With GGA-PBE, we obtain for Cd2PbS2Se (space group P3m1, trigonal) a formation energy of -0.52 eV/atom.

With GGA-PBEsol, we obtain for BiNaTe2 (space group R3m, rhombohedral) a formation energy of -0.30 eV/atom.